Computed values

Ge1 Ir2 O6 (P4_2/mnm) / DFT-r2SCAN / largest atomic moment: 0.19 μB / magnetisation: 0.00 T / lead of parallel spins over the best other order: -9 meV per magnetic atom